First-principles data

| formula | system | method | remark | mean radius R$_1$ of the first coordination shell of C [angstrom] | deviation of the carbon position from the ideal site [angstrom] | mean nearest-neighbour distance at the substitution site in the pristine host [angstrom] |
|---|---|---|---|---|---|---|
| GaP (F-43m) with C on 3.12% of the P sites (7.7×10²⁰ cm⁻³) | periodic array of neutral dopants, at the undoped r2SCAN lattice, site symmetry -43m | r2SCAN | not checked against measurements | 2.039 | 0.00 | 2.361 |